First-principles data

Calculations on a Zn atom (bonded to 4 O and 1 H; to 4 O without the defect; 1.71 Å from the defect) at interstitial H (charge -1; as H on metal; nearest metals Ga at 1.6 Å, Zn at 1.7 Å, Ga at 3.1 Å, Ga at 3.1 Å and Ga at 3.1 Å) in amorphous InGaZnO4 of low density (5.53 g/cm³) with HSE06 on r²SCAN geometries (remark: such values missed their lab check; a learned potential made the glass; usually not the lowest form at this charge) yield a ⁶⁷Zn quadrupolar coupling constant C_Q of 17.8 MHz.